* V$_{3}$SnO$_{8}$ (P1): G₀W₀@HSE06 minimum direct quasiparticle gap within a single spin channel (G_0W_0, HSE06 starting point) 2.54 eV, energy separation between spin-up and spin-down conduction band minima from one-shot GW on HSE06 0.29 eV, G₀W₀(HSE06) fundamental gap 2.50 eV, energy separation between spin-up and spin-down valence band maxima from one-shot GW on HSE06 1.55 eV
* V2SiO4 (Fd-3m): G₀W₀@HSE06 minimum direct quasiparticle gap within a single spin channel (G_0W_0, HSE06 starting point) 3.55 eV, energy separation between spin-up and spin-down conduction band minima from one-shot GW on HSE06 0.00 eV, G₀W₀(HSE06) fundamental gap 3.55 eV, energy separation between spin-up and spin-down valence band maxima from one-shot GW on HSE06 0.00 eV
* CuFeO3 (R-3): G₀W₀@HSE06 minimum direct quasiparticle gap within a single spin channel (G_0W_0, HSE06 starting point) 1.96 eV, energy separation between spin-up and spin-down conduction band minima from one-shot GW on HSE06 1.35 eV, G₀W₀(HSE06) fundamental gap 1.92 eV, energy separation between spin-up and spin-down valence band maxima from one-shot GW on HSE06 0.59 eV
* V$_{3}$Ca$_{2}$O$_{8}$ (C2/m): G₀W₀@HSE06 minimum direct quasiparticle gap within a single spin channel (G_0W_0, HSE06 starting point) 3.12 eV, energy separation between spin-up and spin-down conduction band minima from one-shot GW on HSE06 0.49 eV, G₀W₀(HSE06) fundamental gap 2.86 eV, energy separation between spin-up and spin-down valence band maxima from one-shot GW on HSE06 1.82 eV